Computed values

Compound; Functional; Lowest optical phonon at the zone centre (negative if imaginary) [cm⁻¹]
omega-Zr; GAM; 86.68